{"compound": "YGaI4", "space_group": "C2/m", "system": "neutral O interstitial, 36-atom cell", "method": "DFT-HSE06", "calculated widest gap near the Fermi level [eV]": 1.697, "calculated gap between filled and empty levels [eV]": 1.697}
{"compound": "Al2Cu3Au", "space_group": "C2/c", "method": "DFT-PBEsol", "density of states within about 0.4 eV of the Fermi level [states/eV per atom]": 0.212}
{"compound": "Tl2PtCl5Br", "space_group": "I4mm", "system": "(100) surface, 10.4 Å film", "method": "DFT-PBEsol", "surface energy [J/m²]": 0.1}
{"compound": "AlZn2Ca4", "space_group": "R-3m", "method": "rMS-RPBEl", "remark": "doubtful: it includes the strain energy of another functional's geometry", "formation energy [eV per atom]": -0.1}